DFT results

Pr5AgSn3 (P63/mcm) by r2SCAN+rVV10 => formation energy -0.77 eV atom⁻¹
orthorhombic trinickel bis(arsenate) by HSE06 => calculated band gap E_g 4.11 eV
orthorhombic Ca1 O4 Ru1 (111) (Pbcn) by r2SCAN => ΔE_ads of undissociated H2 at the r²SCAN level -0.12 eV
Y2Co3Al9 (Cmcm) by r2SCAN => G 85 GPa, tensile modulus 206 GPa
cubic Cd1 S4 Zn3 (P-43m) by r2SCAN => mass per unit volume 4.34 g/cm^3, formation energy with respect to competing phases 18 meV per atom, E_coh 3.07 eV atom⁻¹
orthorhombic Au2 O10 Se3 (Cmc2_1), substitutional Mo on the Se site (Mo_Se) by r2SCAN+rVV10, against HSE06's band edges => donor level below the CBM 2.34 eV, depth ΔE of the deepest defect level from the closer of E_c and E_v 0.32 eV, photon energy ħω_max at the maximum of the defect emission band 1.34 eV, classical capture barrier 0.42 eV
tetragonal Te4 Zr1 (P4/mcc) by r2SCAN+rVV10 => K_0 31 GPa
rhombohedral Al4 La1 Sr1 (R-3m) by r2SCAN => mass per unit volume 4.06 g/cm^3, formation energy with respect to competing phases 6 meV per atom, E_coh 3.77 eV atom⁻¹, DOS at the Fermi level 0.46 per eV per atom